Calculated properties

[r2SCAN+rVV10] free-standing monolayer 1H-MoS2 with three empty S columns encircling one ring and one adsorbed Y atom, at the transition state for crossing the sheet: distance from the sheet's mid-plane = 0.15 Å, Bader partial charge of yttrium = 1.27 e, local magnetic moment on the Y atom from Hirshfeld partitioning = 0.05 μB, total magnetization = 1 μB, shortest yttrium–molybdenum distance = 2.29 Å, shortest yttrium–sulfur distance = 2.98 Å
[DD-RSH-CAM] MgO [Fm-3m], Cu on Mg's site (remark: the carriers may be the host's own; a charge may not be stable; this method missed its lab check): most positive stable charge = 2 e
[r2SCAN+rVV10] β-Si3N4(0001) covered with NH2 (6.0 nm⁻²) and NH (6.0 nm⁻²), band of the rock of NH2 bonded to Si (7 modes per cell) at the reacting site before the step N-H* + MoF6 → N-MoF5* + HF, 1.5 nm² supercell (remark: such values missed their lab check in r2SCAN+rVV10): harmonic wavenumber of the lowest mode in the band = 847 cm-1, harmonic frequency ω of the band's highest-frequency mode = 910 cm-1, ω_harm for an E-field along the surface normal = 859 cm-1, harmonic frequency for in-plane polarization = 871 cm-1
[RPBE//rev-vdW-DF2] ZrSi2 [Cmcm], (011) surface, outer planes as cut: Zr/Si/Si/Zr at depths of 0.0/0.2/0.6/0.8 Å, axes: 3.7 × 14.8 × 3.7 Å (remark: not checked against measurements): surface energy σ (at mid-range chemical potentials) = 1.60 J/m2
[HSE06] hexagonal lanthana [P-3m1, no. 164], substitutional Fe impurity at the La site, most favourable atomic arrangement for each defect charge (remark: the supercell may bias an open shell's anisotropy; not checked against measurements): lowest principal elastic dipole moment at charge 0 (positive sign: defect expands the lattice) = -7.0 eV, median of the three elastic dipole tensor eigenvalues for the defect with charge 0 (positive when the crystal tends to expand) = -6.9 eV, largest eigenvalue of the defect force-dipole tensor at charge 0 (positive when the defect expands the lattice) = 1.8 eV
[DD-r2SCAN + one-dimensional multiphonon theory with HSE06 coupling] C (carbon) [Fd-3m, no. 227], Ru substitutional, total magnetic moment 1 μB for q = +1 and 0 μB for q = 0 (remark: other routes probably dominate; such values missed their lab check badly, and real capture can be far faster): direct NMP hole capture cross section, 300 K, charge state 0 = 4.4e-21 cm²
[HSE06 ΔSCF] a-SiO2 on a-InGaZnO4, O atom (bonded to 1 H at 1.02 Å, 1 Si at 1.67 Å and 1 In at 2.14 Å; bonded to the added H; 1.3 Å into the amorphous SiO2 from the interface) at an O vacancy with added 2 H (charge +4; 0.8 Å into the amorphous SiO2 from the interface) in a stack (remark: atoms' shifts narrowly missed their lab check; one small model of the interface; includes a wider rearrangement of the stack; the passivant doesn't stay bonded at the defect; includes this model's interface dipole): O 1s BE shift (reference: mean peak position inside the amorphous InGaZnO4, defect absent) = 4.18 eV
[B3LYP-D4/C-PCM] second transition state in the aqueous cleavage of the In-O bond of In(OH)2(H2O)-OSi(OH)3 (a cluster model of a silicate of In) by HF, 3 further explicit waters, etchant at 1 mol/L, a path on which the metal first binds the new group; at this point: 2 H transfers: In(central)–O(leaving) bond length = 2.287 Å, imaginary frequency magnitude = 574 cm-1
[r2SCAN+rVV10 on rescaled rev-vdW-DF2 geometries] single Cl-for-Ti substitution 0.2 Å under the mixed Si–Ti termination of Ti5Si3(0001), Cl moves off-site on relaxation (remark: the same calculation in rev-vdW-DF2 missed its lab check on pure metals; the slab may have a lower magnetic state): substitutional formation energy E_f (μ_Cl from gaseous HCl minus 1/2 H2, μ_Ti from bulk solid Ti) = -0.62 eV
[PBEsol on r2SCAN geometries] Na atom inserted into amorphous TiO2, q = +1 e, Fermi level in mid-gap, arithmetic mean over the global-minimum sites of the cells (remark: not checked against measurements; a learned potential made the glass): formation energy in the Na-rich limit (bulk Na reference) = -3.08 eV, E_sol (ref. free Na atom) = -4.23 eV
[r2SCAN+rVV10] scandium-doped monoclinic HfO2, S.G. P21/c, 6.25% cation-site doping, O-site vacancies 1.56% compensating and 1.56% uncompensated, no applied stress, one SQS realization with cell contents Hf30Sc2O62: mean qB(Sc) = 2.11 e, mean qB(Hf) = 2.68 e, mean qB(O) = -1.36 e
[LAK + Boltzmann transport with a constant mean free path] intermetallic TiPt8 [I4/mmm, no. 139], r2SCAN lattice parameters and atomic positions (remark: the same calculation in r2SCAN missed its lab check; the mean Hall coefficient's sign depends on the scattering that is assumed): ordinary Hall effect (OHE) coefficient in a weak a-axis magnetic field at 295 K (negative for electrons) = 0.098 ×10⁻¹⁰ m³/C, weak-field ordinary Hall constant at 295 K for a c-axis field (positive if hole-like) = 0.097 ×10⁻¹⁰ m³/C, low-field ordinary Hall constant at 295 K, averaged over field directions (positive if hole-like) = 0.098 ×10⁻¹⁰ m³/C
[HSE06 ΔSCF on r2SCAN+rVV10 geometries] amorphous SiO2 with a surface OH density of 4.1 nm⁻², O atom (in a molecule with no bond to the surface; bonded to H and C; donating an H bond to O) of intact adsorbed HCOOH, adsorbate coverage of 0.69 per nm² (remark: its lab check passed, but had no case like this; one small patch, and a learned potential made the glass; the surface is metastable, as it has a lower form): O 1s XPS binding energy referred to the vacuum level of the surface before adsorption and calibrated to a single measured peak = 540.07 eV, ΔBE(O 1s) vs. the substrate peak = 1.90 eV
[ωB97M-V//ωB97X-D3(BJ)] reaction CoClBr(g) + e⁻ → CoBr⁻(g) + Cl(g) (remark: not checked against measurements; a ground state's spin is unsure): thermodynamic energy threshold E_thr at 0 K = 2.72 eV
[r2SCAN+rVV10] W(110) with 3.5×10¹⁴ I/cm² on its terrace, etch step *WI3 + *I → WI4(g) (the W is an adatom, and takes I from the terrace), surface unit cell of 1.13 nm² (remark: other bonds change too): r(W-I) at the TS, bond formed = 3.39 Å, W–I separation at the saddle point (shortest of 3 bonds broken in the reaction) = 2.79 Å, length of the longest of 3 scissile W-I bonds in the transition-state geometry = 4.00 Å, lower bound on the imaginary frequency of the transition state = 41 cm-1
[transition-state theory on PBEsol with r2SCAN+rVV10's prefactor] a single Ir adatom at a B step (with a triangular microfacet), with Sb in every second site of its edge, of Ir(111) (remark: the same calculation in r2SCAN+rVV10 missed its lab check on barriers; the adatom is metastable, as it's lower once it enters or rearranges the surface; the added element's arrangement is assumed): k_hop,down per path (T = 25 °C) = 1.7e-07 s⁻¹, k_hop,down per path (T = 100 °C) = 0.0011 s⁻¹, k_hop,down per path (T = 250 °C) = 25 s⁻¹, k_hop,down per path (T = 400 °C) = 6300 s⁻¹